Simulation summary

According to r2SCAN meta-GGA, ZrNi2Ga on Ge(110) has an areal energy density of the interface of 0.28 J m⁻².